First-principles data

compound  symmetry  system  functional  remark  result
glassy ZrF4  -  reaction Zr(NMe2)3* + F* + Ga(NMe2)3(g) → Zr(NMe2)4* + GaF(NMe2)2(g) at a top Zr atom (originally bonded to 6 F), surface area of 1.39 nm² per cell  HSE06-D3(BJ)//r2SCAN+rVV10  not checked against measurements; a state may be metastable; one site of one small amorphous model  reaction energy of the ligand's uptake 1.38 eV
vanadium mononitride  P-6m2  vacancy-assisted silicon migration, on the V sublattice, in a pair with one V vacancy  PBEsol on r2SCAN geometries  the same calculation in r2SCAN missed its lab check; a structure wasn't relaxed in its final electronic state  activation energy of diffusion at a fixed vacancy concentration 2.22 eV
aluminum nitride  -  Pd_Al, charge +2, spin 1/2, about Cs symmetry, nucleus: N with 3 Al at 1.90 to 1.95 Å and 1 Pd at 1.98 Å, 1.98 Å from the atom with the most spin, mean of 2 alike  HSE06  -  isotropic ¹⁴N hyperfine coupling a 12.4 MHz; axial ¹⁴N hyperfine coupling b (A∥ = a + 2b) 14.0 MHz; quadrupole coupling eQVzz/h of ¹⁴N 4.03 MHz; field-gradient asymmetry η 0.24; net spin on the atom (in its Voronoi cell) 0.257 electrons; net s spin on the atom (in its PAW sphere) 0.007 electrons
amorphous In-Ga-Zn oxide (In:Ga:Zn = 4:1:1)  -  O atom (bonded to 4 In; 3.85 Å from the defect) at interstitial H (charge +1; as a hydroxyl; nearest metals Zn at 2.5 Å, In at 2.6 Å, In at 2.6 Å, In at 3.3 Å and Zn at 3.4 Å)  LAK on r2SCAN geometries  such values missed their lab check; a learned potential made the glass  quadrupole coupling C_Q of ¹⁷O -2.85 MHz
the first transition state in the aqueous oxidation of the Si-P bond of SiH2(OH)-PH2 (a cluster model of phosphorus-doped silicon) by H2O2 with HF  -  3 further explicit waters, etchant at 1 mol/L, its parts already together, multistep oxidation; at this point: Si-O forms and 2 H transfers  B3LYP-D4/C-PCM  -  Si-P distance (bond to the leaving group) 2.268 Å; magnitude of the imaginary frequency 490 cm-1; Si-O distance (forming bond) 1.979 Å; angle between the forming bond and the bond to the leaving group 92 degrees
pristine Ti(0001)  -  O atom (in C5HF4O2; bonded to C, and to 3 Ti of the surface; one of 2 alike) of reacted hexafluoroacetylacetone (enol) (split into C5HF4O2 (on Ti), 2 × F (on Ti) and H (on Ti)), adsorbate coverage of 0.84 per nm²  PBEsol ΔSCF on r2SCAN+rVV10 geometries  not checked against measurements; other products may be lower  core-level O 1s binding-energy shift (relative to O bonded to C in gaseous Hhfac, after adding the adsorbate-free surface's work function) -1.64 eV
amorphous In-Ga-Zn-O (In:Ga:Zn = 1:2:1)  -  O atom (bonded to 2 Ga and 1 Zn; 2.90 Å from the defect) at an O vacancy (charge 0; the missing O was bonded to 1 In, 1 Ga and 1 Zn; nearest metals Ga at 1.6 Å, Zn at 1.8 Å, In at 2.5 Å, Zn at 3.2 Å and Ga at 3.3 Å)  LAK on r2SCAN geometries  such values missed their lab check; a learned potential made the glass; the sign means little, as η is near 1  quadrupole coupling C_Q of ¹⁷O -4.59 MHz
reconstructed fluorinated wurtzite ZnO(10-10) surface bearing F, after replacement of 2.2 O atoms per nm² with 2 F each  -  surface area of 1.34 nm² per cell  HSE06//r2SCAN+rVV10  a rebuilt layer, which a real surface needn't reach  shift of the vacuum level from the unmodified surface (against the potential deep in the slab) 0.03 eV
gaseous La(NH2)3  -  name: triamidolanthanum  G0W0@ωB97X-D3(BJ)//ωB97X-D3(BJ)  not checked against measurements  binding energy of occupied level 1 (counted from the highest, with levels of like energy grouped) 8.3 eV; binding energy of occupied level 2 (counted from the highest, with levels of like energy grouped) 8.8 eV; binding energy of occupied level 3 (counted from the highest, with levels of like energy grouped) 10.8 eV; binding energy of occupied level 4 (counted from the highest, with levels of like energy grouped) 11.6 eV; binding energy of occupied level 5 (counted from the highest, with levels of like energy grouped) 14.9 eV; binding energy of occupied level 6 (counted from the highest, with levels of like energy grouped) 23.4 eV
germanium dangling bond with three silicon neighbors near the interface between SiO2 and relaxed Si0.75Ge0.25(001)  -  0.5 Å into the Si0.75Ge0.25 from interface 2, total charge 0, reaction: Ge• + H2 → Ge-H + H  RPBE  one path at one site in one model; the same calculation in HSE06 missed its lab check  reaction energy from separated reactants to separated products 1.50 eV
amorphous In-Ga-Zn-O (In:Ga:Zn = 1:1:2)  -  In atom (bonded to 5 O; 3.91 Å from the defect) at interstitial H (charge -1; as H on metal; nearest metals Zn at 1.8 Å, Zn at 1.8 Å, Zn at 2.5 Å, Zn at 2.7 Å and In at 3.0 Å)  r2SCAN  not checked against measurements; a learned potential made the glass; usually not the lowest form at this charge; without the cell's charged background, about 0.2 eV higher per unit of positive charge; with the core hole its sign may differ  initial-state In 1s binding-energy shift (relative to its element's mean in the defect-free film) -0.06 eV; initial-state In 1s binding-energy shift (relative to the same atom without the defect) 0.03 eV
clean Si0.5Ge0.5(100)-p(2×2) with buckled dimers  -  etch step (*Ge)(*GeBr)(*Si)SiBr → (*Ge)(*Si)SiBr2 + *Ge (Br moving from its neighbour; once the site has reacted with 1 Br2), simulation cell of 1.22 nm²  RPBE//r2SCAN+rVV10  not checked against measurements; one random arrangement of the alloy; other bonds change too  reaction energy (to the product, at the best site found) 2.38 eV